Q: What does MS0 give for IrLaGe2Si [I4mm, no. 107] (remark: doubtful: it includes the strain energy of another functional's geometry)?
A: The formation energy is -0.74 eV per atom.

Q: What does HSE06 give for AuRuTi2 [P4/mmm, no. 123] (remark: doubtful: it includes the strain energy of another functional's geometry)?
A: The formation energy is -0.58 eV per atom.

Q: What does PBEsol give for In6AgZnAu4Y4Ca2 [Imm2, no. 44]?
A: The formation energy is -0.69 eV per atom.

Task: estimate the r2SCAN result for In2HgCu2S5 [Cm, no. 8].
Answer: formation energy -0.57 eV per atom